Within HSE06 ΔSCF, a Si atom (bonded to 3 O at 1.54 to 1.57 Å; 2.4 Å from the defect's centre; 2.3 Å into the amorphous SiO2 from the interface at the Ga face (0001) of GaN) at an O vacancy (charge +2; 0.7 Å into the amorphous SiO2 from the interface at the Ga face (0001) of GaN) in a stack of SiO₂/GaN (polar faces) (remark: atoms' shifts narrowly missed their lab check; one small model of the interface; the frozen core made Si's shifts 12% too large in test molecules) is found to have a Si 2p core-level shift relative to the same atom in the defect-free structure of 2.65 eV.